First-principles data

1. bismuth sulfide (Bi2S3), isolated sheet, lattice parameters set to Bi2Se3 values: HSE06@PBE calculated smallest direct gap 2.014 eV